Calculated properties

At the r2SCAN+rVV10 level, Zn(Ga) (9-fold site) in MnGa5 (I4/mcm) (1/20 substitution) (remark: doubtful: it includes the strain energy of another functional's geometry) shows a substitution energy of 0.23 eV.

According to PBEsol, Fe6SiGe2(10-10) (P-62m) (thickness t = 16.7 Å) has a mean distance to the nearest neighbour of 2.350 Å, a distance between the film's outermost nuclei of 15.34 Å and a shortest distance between two atoms of 2.253 Å.

According to PBEsol, Pb2MgN6Ge6O6 (R-3) has a volume of 15.7 Å³/atom.

According to PBEsol, K(Ba) in Ba2Nb5O9 (P4/mmm) (1/4 substitution) (remark: doubtful: two programs disagree under PBEsol) has a substitution energy of 1.65 eV.

According to r2SCAN, ordered CdS0.6Te0.4(11-20) (R3m) (thickness t = 4.3 Å) has a surface energy of 0.26 J/m2.

According to r2SCAN+D3(BJ), La2Ag2O5(100) (C2/m) (thickness t = 6.1 Å) has a density of states within about 0.2 eV of the Fermi level of 0.275 states/eV per atom.

According to PBEsol, neutral H(i) in rock-salt lead polonide (32-atom host supercell) has a calculated widest gap near the Fermi level of 0.206 eV and a calculated gap between filled and empty levels of 0.000 eV.

At the HSE06 level, Sc4C2SbTe(11-20) (P-6m2) (thickness t = 6.9 Å) shows a calculated smallest direct gap of 1.202 eV.

At the PBEsol level, Ti5Si (R32) shows an energy of formation of -0.33 eV/atom.

According to PBEsol, Sr(K) in RbKHgTe (F-43m) (1/8 substitution) (remark: doubtful) has a substitution energy of -0.10 eV.

According to r2SCAN, neutral V(Ga) in GaAsS3Se (P1) (36 atoms per supercell, pure elements as reference) has a defect formation energy of 3.96 eV.

At the r2SCAN level, AuSb (R-3m) shows a density of states within about 0.2 eV of the Fermi level of 0.450 states/eV per atom and a mean Fermi velocity of 9.784 10⁵ m/s.

According to r2SCAN+rVV10, the (110) surface of ZrCoNiZn (F-43m) (4.2 Å film) has a surface energy of 1.96 J/m2.

According to SevenNet-0 (machine-learned potential), BaCo6As4 (I4/mmm) has a bulk modulus of 104 GPa.

At the HSE06 level, a neutral Br vacancy in a sheet of BiSeBr (36-atom cell) (remark: doubtful) shows an ionization energy of 5.35 eV.

According to HSE06, neutral Ti(Mo) (site 2 of 2) in Ti2SiMoC4 (P3m1) (48 atoms per supercell, pure elements as reference) (remark: doubtful: it includes the strain energy of another functional's geometry) has a defect formation energy of -1.80 eV.